Calculated properties

Calculations on gaseous As2⁺ (doublet, cation of: diarsenic) with ωB97X-D3(BJ) yield a Hirshfeld charge on each As atom of 0.50 e and a Hirshfeld spin population on each As atom of 0.50.
Calculations on gaseous As2⁻ (doublet, anion of: diarsenic) with ωB97X-D3(BJ) yield a Hirshfeld charge on each As atom of -0.50 e and a Hirshfeld spin population on each As atom of 0.50.